First-principles data

Cl3 Cs2 Cu1 I3 Mn1 (space group Fmm2) / hybrid DFT (HSE06) (remark: doubtful: it includes the strain energy of another functional's geometry) / energy of mixing ΔE_mix (reference states: Cs2CuMnCl6 and Cs2CuMnI6, both in space group I4/mmm): -12.33 meV atom⁻¹
P1 Pd8 Zn2 (space group P4/mmm), Hg dopant on a Zn site, sublattice concentration 1/8 / DFT (PBEsol) / electronic density of states near the Fermi level (within about 0.4 eV): 0.680 states/eV per atom